compound; space group; case; functional; remark; γ_surf [J/m²]
D019 YAl3; P63/mmc; (0001) surface, 6.8 Å film; DFT (PBE); doubtful: it includes the strain energy of another functional's geometry; 1.23